Calculated properties

PET-OMAD-S (machine-learned potential) predicts that BiTe in P63/mmc has a total energy with respect to the NaCl-type structure of 48.00 meV per atom.